{"compound": "ethanethiol inhibitor adsorbed on uncovered Ag(111)", "system": "coverage 0.87 per nm², intact", "method": "rev-vdW-DF2", "remark": "the same calculation in r2SCAN+rVV10 missed its lab check", "adsorption energy, negative when adsorption is favourable [eV]": -0.59}
{"compound": "Ru(tmm)(CO)3 adsorbed on Al-terminated RuAl(100) precovered with 22.3 Ru per nm²", "system": "1.61 nm² cell, tmm: trimethylenemethane", "method": "optB88-vdW//rev-vdW-DF2", "remark": "the same calculation in rev-vdW-DF2 missed its lab check on clean surfaces; an adsorbed state may be short-lived; it may split as it lands; the search may have missed a lower arrangement of the layer", "surface binding energy of the adsorbate, Eb (negative if bound) [eV]": -5.25}
{"compound": "CHF3/GaAs(110) adsorption system with a bare substrate", "system": "coverage 0.74 per nm², intact", "method": "HSE06-D3//r2SCAN+rVV10", "remark": "the same calculation in r2SCAN+rVV10 missed its lab check", "adsorption energy, negative when adsorption is favourable [eV]": -0.26}
{"compound": "O3 adsorbed on Ru(10-15) precovered with 1.8 PhEt per nm²", "system": "1.69 nm² cell, PhEt: ethylbenzene", "method": "r2SCAN+rVV10//rev-vdW-DF2", "remark": "the same calculation in rev-vdW-DF2 missed its lab check on clean surfaces; includes a transfer of charge that depends on the cell, and is probably overstated; an adsorbed state may be short-lived; only a state on top of the layer, and a chemisorbed one may have been missed; it may split as it lands", "surface binding energy of the adsorbate, Eb (negative if bound) [eV]": -1.30}